Simulation summary

Within r2SCAN, La substituting for Ti in a TiN(001)/monoclinic HfO2(010)/TiN(001) stack (1.0 Å from the electrode's outer plane at interface 1, at a site bonded to 5 N + 1 O, 9.4×10¹³ per cm²) (remark: one site in one model) is found to have a length of the La atom's shortest bond, to O of 2.29 Å and a Bader charge of the La atom of 1.95 e. The reaction Ni* + CH3OH(g) → Ni(OCH3)* + H* (on O) at a top Ni atom (originally bonded to 5 O) on clean (100) surface of NiO (1.38 nm² cell) was studied in r2SCAN+rVV10 (remark: not checked against measurements), where its reaction energy of the ligand's uptake equals 0.29 eV. gaseous Ni(dmae)2 (dmae: 2-dimethylaminoethoxo) was studied in PBE0-D3(BJ) (remark: a ground state's spin is unsure), where its dipole moment equals 0.19 D, its HOMO energy equals -5.25 eV, its calculated HOMO-LUMO gap equals 5.05 eV, its zero-point energy equals 766.5 kJ/mol, its standard entropy at 298 K equals 491 J/(mol K) and its harmonic wavenumber of the strongest infrared band equals 3017 cm-1. A C atom (in C6H15O3Si; bonded to 2 H, O and C; C-O 1.44 Å, C-C 1.51 Å; one of 2 alike) of the adsorbed product of the step O-H* + Si(OEt)4 → O-Si(OEt)3* + EtOH on amorphous InGaZnO4 bearing 6.9 OH groups per square nanometer (coverage 0.86 per nm²) was studied in r2SCAN ΔSCF on r2SCAN+rVV10 geometries (remark: not checked against measurements; one small patch, and a learned potential made the glass; the surface is metastable, as it has a lower form; the product may have lower forms), where its core-level C 1s binding-energy shift (relative to C bonded to 2 H, O and C in gaseous Si(OEt)4) equals -0.47 eV, its initial-state part of the C 1s shift (relative to C bonded to 2 H, O and C in gaseous Si(OEt)4) equals 0.37 eV and its final-state (screening) part of the C 1s shift (relative to C bonded to 2 H, O and C in gaseous Si(OEt)4) equals -0.84 eV. Within r2SCAN, a free-standing (100) nanofilm (thickness 0.77 nm) of Ir (space group Fm-3m) (4 atomic layers, with 6.7 F atoms/nm² adsorbed in an ordered layer on the top face, 300 K, current along [011], by projection on atomic spheres) is found to have a share of the ballistic conductance (on the adsorbed F) of 1.2 %, a share of the ballistic conductance (layer 1 from the top) of 26.9 %, a share of the ballistic conductance (layer 2 from the top) of 19.8 %, a share of the ballistic conductance (layer 3 from the top) of 21.2 % and a share of the ballistic conductance (layer 4 from the top) of 30.9 %. Within r2SCAN, AlRu (space group Pm-3m) (in shear on (123) along [11-1], other stresses relaxed) (remark: run without spin, though a magnetic state lies lower at the highest stress; past the first instability in r2SCAN) is found to have a stiffness of the softest long-wavelength acoustic wave (at 21% shear strain) of 30.2 GPa and a stiffness of the softest long-wavelength acoustic wave (at 24.5% shear strain) of 10.3 GPa. aqueous-phase scission of the silicon–oxygen bond in Si(OH)3-OSi(OH)3 (a molecular model for SiO2) by the HF2⁻ ion (3 further explicit waters, etchant at 1 mol/L, associative path) was studied in r2SCAN-D4/SMD//B3LYP-D4 (remark: this method missed its lab check), where its Gibbs energy of the product complex relative to the separated reactants (25 °C) equals -18.3 kJ/mol. Within r2SCAN, polar orthorhombic (Pca21) Hf0.5Zr0.5O2 with Mg on 3.12% of the cation sites and compensating vacancies on 1.56% of the O sites ((111) film at +2% biaxial strain, one quasi-random Zr16Hf15MgO63 cell, uniform polarization reversal with the polar and spacer layers swapping roles) (remark: the same calculation in r2SCAN+rVV10 missed its lab check; another path to the same state is lower; real films switch at far lower fields) is found to have an intrinsic coercive field from the path's steepest slope (forward) of 10.5 MV/cm and an intrinsic coercive field from the path's steepest slope (backward) of 8.7 MV/cm.